Computed values

Ag3Ge (P-6m2), (11-20) surface, 5.7 Å film
functional: DFT (PBE)
work function: 4.10 eV

Cd5S4Se (R3m), (11-20) surface, 4.2 Å film
functional: PW91
ionization energy: 5.83 eV

LiSc2Pt (Fm-3m), (110) surface, 9.2 Å film
functional: DFT-LDA
density of states within about 0.2 eV of the Fermi level: 1.031 states/eV per atom

In$_{5}$GaAs$_{6}$ (No. 38), neutral vacant In site (Vac$_{\mathrm{In}}$) (next to 6 As), 24-atom cell
functional: DFT (PBEsol)
density of states within about 0.4 eV of the Fermi level: 0.351 states/eV per atom

Cd$_{3}$HgSeS$_{3}$ (No. 6)
functional: DFT (PBE)
hole mass (harmonic mean over directions): 0.192 m_e
energy of mixing from Cd3HgSe4 and Cd3HgS4 in the Pm structure: 8.254 meV/atom

In$_{2}$Ga$_{4}$AsP$_{5}$ (No. 8)
functional: r2SCAN meta-GGA
hole mass (harmonic mean over directions): 0.199 m_e
energy of mixing from InGa2P3 and InGa2As3 in the Cm structure: 4.382 meV/atom

face-centered tetragonal indium metal, (001) face, 9.1 Å film
functional: optB88-vdW
remark: doubtful
density of states within about 0.2 eV of the Fermi level: 0.635 states/eV per atom

Sr, (10-10) film, about 11 Å thick, with Mg for the outermost Sr
functional: r2SCAN meta-GGA
work function: 2.91 eV

Sr$_{2}$TiSnO$_{6}$ (No. 225)
functional: DFT (PBE)
highest zone-centre vibration of the computed cell: 788.8 cm⁻¹

ordered In$_{0.5}$Al$_{0.5}$N (No. 156), C substitutional on N (C$_{\mathrm{N}}$) (site 5 of 6), 16.7% C
functional: HSE06 hybrid DFT
calculated gap between filled and empty levels: 0.000 eV

ordered W$_{0.75}$Mo$_{0.25}$Te$_{2}$ (No. 25)
functional: rev-vdW-DF2
lattice constant a: 3.536 Å
lattice constant b: 14.09 Å
lattice constant c: 6.126 Å

B1 lead monosulfide, (001) face, 14.8 Å film
functional: MACE-MPA-0 (machine-learned potential)
surface energy: 0.20 J/m2

Nb$_{6}$AsP$_{5}$ (No. 5), neutral vacant Nb site (Vac$_{\mathrm{Nb}}$) (site 1 of 4), 36-atom cell, from the pure elements
functional: MACE-MPA-0 (machine-learned potential)
defect formation energy: 3.00 eV

B3 zinc monoxide, neutral O self-interstitial (O$_{\mathrm{i}}$), 32-atom cell
functional: DFT (PBEsol)
largest shift of a host atom: 0.707 Å

ordered SnS$_{0.5}$Se$_{0.5}$ (No. 38), 2D slab, 2 layers
functional: r2SCAN+rVV10
remark: doubtful
hole mass (harmonic mean over directions): 0.129 m_e

ScZnAlO$_{4}$ (No. 160), (11$\bar{2}$0) face, 4.8 Å film
functional: DFT (PBEsol)
mean distance to the nearest neighbour: 1.867 Å
distance between the film's outermost nuclei: 3.415 Å
shortest distance between two atoms: 1.773 Å

Si2CGe (P3m1)
functional: DFT (PBE)
volume: 15.6 Å³/atom

4H-carborundum, (10$\bar{1}$0) face, 8.0 Å film, hydrogen-capped
functional: PBE0@PBE
ionization energy: 6.01 eV

ZrTaNb$_{2}$N$_{4}$ (No. 156), Sb substitutional on Ta (Sb$_{\mathrm{Ta}}$), 1 in 4
functional: r2SCAN meta-GGA
density of states within about 0.4 eV of the Fermi level: 0.268 states/eV per atom

t-zirconium(IV) oxide, (100) face, 5.3 Å film
functional: HSE06@PBE
calculated smallest direct gap: 4.317 eV
lab value: ZrO2 (tetragonal, P42/nmc): smallest direct gap = 5.87 eV (film, nanostructure, 5 nm layers in Al2O3 nanolaminate, Al2O3 absorption subtracted, optical transmission and reflection)

Ga3AlPAs3 (Amm2), Cd substituting for Ga (next to 3 As and 1 P), 16.7% Cd
functional: r2SCAN meta-GGA
calculated widest gap near the Fermi level: 0.640 eV
calculated gap between filled and empty levels: 0.000 eV

PtNiSi$_{2}$ (No. 31), (100) face, 7.0 Å film
functional: DFT-LDA
remark: doubtful: it includes the strain energy of another functional's geometry
surface energy: 1.95 J/m2

Zr$_{2}$CN (No. 166), (11$\bar{2}$0) face, 4.9 Å film
functional: r2SCAN meta-GGA
density of states within about 0.2 eV of the Fermi level: 0.351 states/eV per atom

Pt$_{3}$PdSi$_{4}$ (No. 6), Au substitutional on Pd (Au$_{\mathrm{Pd}}$), 1 in 4
functional: MACE-MPA-0 (machine-learned potential)
substitution energy: 1.58 eV